{"formula": "InCuAgHf", "sg": "F-43m, #216", "xc": "SCAN", "D(E) averaged from about 0.2 eV below to about 0.2 eV above E_F [states/eV per atom]": 0.314, "average Fermi velocity [10⁵ m/s]": 7.697}
{"formula": "Cs2KOBr", "sg": "P4/mmm", "xc": "SevenNet-l3i5 (machine-learned potential)", "bulk modulus K [GPa]": 16}